Calculated properties

formula & symmetry & case & theory & remark & result \\
\hline
Ni$_{5}$GeS$_{2}$ & I4/mmm & neutral point defect Ni$_\text{Ge}$, simulation box of 32 atoms & r²SCAN+rVV10 & doubtful & electronic density of states near the Fermi level (within about 0.4 eV) 0.574 states/eV per atom; net μ$_{spin}$ per cell 5.844 μB \\
La$_{2}$Pd$_{4}$InGe$_{3}$ & P$\bar{4}$m2 & neutral point defect V$_\text{Pd}$ (site 2 of 3), simulation box of 30 atoms & DFT-PBEsol & - & electronic density of states near the Fermi level (within about 0.4 eV) 0.605 states/eV per atom \\
MgIr$_{2}$In & Fm$\bar{3}$m & - & optB86b-vdW & - & electronic density of states near the Fermi level (within about 0.4 eV) 0.370 states/eV per atom \\
Ti$_{3}$In$_{2}$Se$_{6}$ & C2/m & vanadium atom occupying a Ti lattice site (site 2 of 2), site fraction 1/9 & DFT-PBEsol & - & electronic density of states near the Fermi level (within about 0.4 eV) 0.544 states/eV per atom; spin polarization around the Fermi energy 1.98 %; net μ$_{spin}$ per cell 1.935 μB; largest local magnetic moment (spin contribution) 1.658 μB \\
VW$_{2}$GeSi$_{5}$ & I4mm & point defect Ta$_\text{V}$, site fraction 1/4 & HISS & - & electronic density of states near the Fermi level (within about 0.4 eV) 0.172 states/eV per atom \\
Hf3N & P6322 & Zr substituting for Hf, 1 in 18 & DFT-r2SCAN & - & electronic density of states near the Fermi level (within about 0.4 eV) 0.454 states/eV per atom \\
Ti$_{2}$MnFeRh$_{2}$Al$_{2}$ & P$\bar{4}$m2 & neutral point defect V$_\text{Al}$, simulation box of 32 atoms & DFT-PBEsol & - & electronic density of states near the Fermi level (within about 0.4 eV) 0.765 states/eV per atom; spin polarization around the Fermi energy -20.10 %; net μ$_{spin}$ per cell 5.877 μB; largest local magnetic moment (spin contribution) 2.838 μB \\
ScFeAl & Amm2 & neutral point defect Sc$_\text{Al}$ (next to 2 Al, 4 Fe and 6 Sc), simulation box of 36 atoms & DFT-PBEsol & - & electronic density of states near the Fermi level (within about 0.4 eV) 0.858 states/eV per atom; spin polarization around the Fermi energy -15.35 %; net μ$_{spin}$ per cell 14.19 μB; largest local magnetic moment (spin contribution) 1.733 μB \\
Ce2InGe2 & P4/mbm & - & PBEsol+SOC & - & electronic density of states near the Fermi level (within about 0.4 eV) 2.986 states/eV per atom; largest local magnetic moment (spin contribution) 0.565 μB; maximum magnitude of the site-projected orbital moment 0.596 μB \\
Y$_{2}$Ni$_{4}$CuP$_{3}$ & P$\bar{4}$m2 & neutral point defect Y$_\text{Cu}$, simulation box of 40 atoms & DFT-HSE06 & - & electronic density of states near the Fermi level (within about 0.4 eV) 0.308 states/eV per atom \\
1T-niobium(IV) selenide & P$\bar{3}$m1 & point defect Re$_\text{Nb}$, site fraction 1/9 & HSEsol & - & electronic density of states near the Fermi level (within about 0.4 eV) 0.336 states/eV per atom \\
LaYCu2 & Fm-3m & Co substituting for Cu, 1 in 16 & r²SCAN+rVV10+SOC & - & electronic density of states near the Fermi level (within about 0.4 eV) 0.746 states/eV per atom \\
Pd$_{3}$In & Pm$\bar{3}$m & point defect Zn$_\text{In}$, site fraction 1/8 & DFT-PBEsol & - & electronic density of states near the Fermi level (within about 0.4 eV) 0.779 states/eV per atom \\
La2Ni3Ga2 & P21/m & - & r²SCAN+SOC & - & electronic density of states near the Fermi level (within about 0.4 eV) 0.654 states/eV per atom \\
hcp aluminium & P6$_{3}$/mmc & - & DFT-HSE06 & - & electronic density of states near the Fermi level (within about 0.4 eV) 0.314 states/eV per atom \\
SrHf$_{15}$C$_{16}$ & Im$\bar{3}$m & - & DFT (LDA) & - & electronic density of states near the Fermi level (within about 0.4 eV) 0.228 states/eV per atom \\
LaPt$_{2}$Ag$_{3}$ & P6/mmm & neutral point defect V$_\text{La}$, simulation box of 36 atoms & DFT-PBEsol & - & electronic density of states near the Fermi level (within about 0.4 eV) 0.342 states/eV per atom \\
Y$_{2}$GaSi$_{2}$ & P4/mbm & point defect Zn$_\text{Ga}$, site fraction 1/6 & r²SCAN+rVV10 & - & electronic density of states near the Fermi level (within about 0.4 eV) 0.322 states/eV per atom \\
Ti$_{5}$Ta & P$\bar{6}$2m & vanadium atom occupying a Ta lattice site, site fraction 1/6 & HISS & - & electronic density of states near the Fermi level (within about 0.4 eV) 0.827 states/eV per atom \\
MnP-type platinum monosilicide & - & point defect Be$_\text{Pt}$, site fraction 1/16 & DFT-PBEsol & - & electronic density of states near the Fermi level (within about 0.4 eV) 0.247 states/eV per atom \\
HfTiInAl & P4mm & point defect Nb$_\text{Hf}$, site fraction 1/8 & SG4 & - & electronic density of states near the Fermi level (within about 0.4 eV) 0.740 states/eV per atom \\
Sr$_{3}$Ag$_{2}$Zn$_{2}$P$_{4}$ & P$\bar{3}$m1 & - & DFT-r2SCAN & - & electronic density of states near the Fermi level (within about 0.4 eV) 0.060 states/eV per atom \\
kotulskite (palladium monotelluride) & P6$_{3}$/mmc & point defect Mg$_\text{Pd}$, site fraction 1/16 & DFT-PBEsol & - & electronic density of states near the Fermi level (within about 0.4 eV) 0.500 states/eV per atom \\
Zr$_{4}$SnC$_{2}$Se & P$\bar{6}$m2 & neutral point defect Se$_\text{C}$, simulation box of 32 atoms & DFT-HSE06 & doubtful & electronic density of states near the Fermi level (within about 0.4 eV) 0.258 states/eV per atom \\
SrFeCr$_{2}$O$_{8}$ & P$\bar{3}$ & - & DFT-r2SCAN & - & electronic density of states near the Fermi level (within about 0.4 eV) 0.255 states/eV per atom; spin polarization around the Fermi energy -99.24 %; largest local magnetic moment (spin contribution) 3.781 μB \\
Y$_{2}$TeSe & P4mm & - & DFT-HSE06 & - & electronic density of states near the Fermi level (within about 0.4 eV) 0.426 states/eV per atom \\
GdCo$_{9}$Si$_{2}$ & I4$_{1}$/amd & - & rMS-RPBEl & - & electronic density of states near the Fermi level (within about 0.4 eV) 0.987 states/eV per atom; spin polarization around the Fermi energy -48.81 %; largest local magnetic moment (spin contribution) 6.743 μB \\
D019 Ti$_{3}$Sn & P6$_{3}$/mmc & point defect Bi$_\text{Sn}$, site fraction 1/6 & DFT-HSE06 & - & electronic density of states near the Fermi level (within about 0.4 eV) 0.803 states/eV per atom \\
fct iron platinum & - & point defect Sn$_\text{Fe}$, site fraction 1/16 & TM & - & electronic density of states near the Fermi level (within about 0.4 eV) 0.666 states/eV per atom; spin polarization around the Fermi energy -46.69 %; net μ$_{spin}$ per cell 50.51 μB; largest local magnetic moment (spin contribution) 3.052 μB \\
half-Heusler MgNiSb & - & - & DFT-HSE06 & - & electronic density of states near the Fermi level (within about 0.4 eV) 0.367 states/eV per atom \\
PtAuGa$_{2}$ & P$\bar{3}$m1 & point defect Si$_\text{Ga}$, 5.56% Si doping & MS-PBEl & - & electronic density of states near the Fermi level (within about 0.4 eV) 0.350 states/eV per atom \\
Y$_{4}$Ag$_{2}$InGa & R$\bar{3}$m & - & DFT-r2SCAN & - & electronic density of states near the Fermi level (within about 0.4 eV) 0.646 states/eV per atom \\